Calculated properties

hybrid DFT (HSE06) predicts that monoclinic Mg8Se16Si3Ti (Pm, monoclinic) has a calculated minimum direct band gap of 2.735 eV.